Computed values

* methylated a-SiO₂ (SiOCH model) with 2.8 Si-CH₃ and 1.4 OH per nm², reaction O-H* + Ru(acac)3 → O-Ru(acac)2* + Hacac (Ru(acac)3 = tris(acetylacetonato)ruthenium) at a full inhibitor layer of acetic acid (bound by AcOH + OH* → C2H3O2* + H2O; 0.7 per nm²), 1.45 nm² surface unit cell, gas-phase pressure of 10 Pa: transition-state theory on r2SCAN+rVV10 (remark: not checked against measurements; crowded by its periodic images; one patch of a glass that a learned potential made; the slab may have a lower form; with estimated vibrations) Arrhenius E_a of the reaction from the adsorbed state at 250 °C 2.34 eV, log10 of the frequency factor for reaction of the adsorbed molecule in s⁻¹ at 250 °C 10.5, log10 of the rate constant from the adsorbed state in s⁻¹ at 250 °C -12.0
* a-InGaZnO₄, Ga atom (bonded to 4 O at 1.81 to 1.90 Å), sample 3, generated by quenching, no defect introduced: r2SCAN (remark: such values missed their lab check; a learned potential made the glass) ⁷¹Ga NMR quadrupolar coupling parameter C_Q 10.5 MHz, EFG asymmetry parameter η 0.59